Simulation summary

r2SCAN meta-GGA predicts that Hf3 Mo1 Zn2 (Cmmm) has a shear modulus of 52 GPa and a Young's modulus of 139 GPa.
r2SCAN meta-GGA predicts that Si2 Ti1 Zr2 (P4/mbm) has a shear modulus of 99 GPa and a Young's modulus of 241 GPa.
r2SCAN meta-GGA predicts that Ge7 Ni16 Sc6 (Fm-3m) has a shear modulus of 77 GPa and a Young's modulus of 199 GPa.
r²SCAN+rVV10 predicts that Ta2V3Ru (P-3m1) has a shear modulus of 45 GPa and a Young's modulus of 126 GPa.
r2SCAN meta-GGA predicts that monoclinic Li2SnO3 has a shear modulus of 58 GPa and a Young's modulus of 146 GPa.
r²SCAN+rVV10 gives Al5 Au3 Zr2 (Cmc2_1) a shear modulus of 64 GPa and a Young's modulus of 166 GPa.
r2SCAN meta-GGA predicts that Ba1 Ni1 Si1 (P2_1/c) has a shear modulus of 23 GPa and a Young's modulus of 58 GPa.
r²SCAN+rVV10 gives In2 O7 Si2 (C2/m) a shear modulus of 69 GPa and a Young's modulus of 183 GPa.
r2SCAN meta-GGA predicts that In1 Mg2 N4 Sb1 (Pmn2_1) has a shear modulus of 64 GPa and a Young's modulus of 166 GPa.
r²SCAN+rVV10 predicts that GeAs4Te8 (F-43m) has a shear modulus of 9 GPa and a Young's modulus of 25 GPa.
r2SCAN meta-GGA predicts that In2 Sb1 Ti5 (I4/mmm) has a shear modulus of 67 GPa and a Young's modulus of 168 GPa.
r²SCAN+rVV10 predicts that Bi1 Br6 Li3 (C2/m) has a shear modulus of 13 GPa and a Young's modulus of 31 GPa.
r2SCAN meta-GGA gives Li5GeAs3 (C2/c) a shear modulus of 26 GPa and a Young's modulus of 63 GPa.
r2SCAN meta-GGA gives Cu4 Mg1 Sc3 (R-3m) a shear modulus of 47 GPa and a Young's modulus of 121 GPa.
r²SCAN+rVV10 gives Cl6 Cs2 Si1 (Fm-3m) a shear modulus of 8 GPa and a Young's modulus of 21 GPa.
r2SCAN meta-GGA predicts that YMg2Pd5 (I4/mmm) has a shear modulus of 50 GPa and a Young's modulus of 133 GPa.
r2SCAN meta-GGA gives B4 Mo3 (Immm) a shear modulus of 192 GPa and a Young's modulus of 480 GPa.
r2SCAN meta-GGA gives Bi1 In1 Ti6 (Pm-3) a shear modulus of 61 GPa and a Young's modulus of 154 GPa.
r²SCAN+U gives Mn2As2O7 (C2/m) a shear modulus of 43 GPa and a Young's modulus of 114 GPa.
r²SCAN+rVV10 predicts that Gd6 O12 W1 (R-3) has a shear modulus of 70 GPa and a Young's modulus of 182 GPa.
r2SCAN meta-GGA predicts that S2 Sc4 Zn1 (Cmcm) has a shear modulus of 46 GPa and a Young's modulus of 117 GPa.
r2SCAN meta-GGA gives Cr1 O8 Pd1 W2 (Cmmm) a shear modulus of 90 GPa and a Young's modulus of 237 GPa.
r²SCAN+rVV10 predicts that I2 Se2 V1 (C2/m) has a shear modulus of 12 GPa and a Young's modulus of 31 GPa.
r2SCAN meta-GGA predicts that Ir3Al4 (R-3m) has a shear modulus of 88 GPa and a Young's modulus of 230 GPa.
r2SCAN meta-GGA predicts that C4 N1 Ti8 (R-3m) has a shear modulus of 120 GPa and a Young's modulus of 295 GPa.
r²SCAN+rVV10 gives In3 Pt2 Sc3 (P-62m) a shear modulus of 49 GPa and a Young's modulus of 128 GPa.
r²SCAN+rVV10 predicts that Cu15Mg8Ge8MoTe32 (I-4) has a shear modulus of 19 GPa and a Young's modulus of 51 GPa.
r²SCAN+rVV10 gives C1 Os2 Si1 Th1 (Cmcm) a shear modulus of 95 GPa and a Young's modulus of 251 GPa.
r2SCAN meta-GGA gives As3 Pt7 Sr2 Ti1 (I-4m2) a shear modulus of 45 GPa and a Young's modulus of 121 GPa.
r2SCAN meta-GGA predicts that Rh5 Sc2 Si1 (Pbam) has a shear modulus of 83 GPa and a Young's modulus of 218 GPa.
r2SCAN meta-GGA predicts that Ag1 Pt7 (Fm-3m) has a shear modulus of 71 GPa and a Young's modulus of 195 GPa.
r2SCAN meta-GGA gives Pb7GaTi8O24 (P4mm) a shear modulus of 43 GPa and a Young's modulus of 108 GPa.